At the r2SCAN level, AgZn3 (P63/mmc) shows a smallest zinc–zinc separation d_min of 2.71 Å and an Ag–Zn nearest-neighbor distance of 2.74 Å. At the HSE06 level, MnHfSb2O8 (Cmmm) shows a calculated smallest direct band-gap energy E_g,dir of 1.88 eV and a calculated band gap with SOC of 1.76 eV. At the r2SCAN level, K3Ca2RhO6 (C2/m) shows an average Bader volume per K atom of 17.7 Å^3, an average Bader volume per Ca atom of 11.7 Å^3, an average Bader volume per Rh atom of 10.9 Å^3 and an average Bader volume per O atom of 14.6 Å^3. According to r2SCAN, Ta5Ga13 (Cmmm) has an average net Bader charge per Ta atom of 0.76 e and an average net Bader charge per Ga atom of -0.29 e.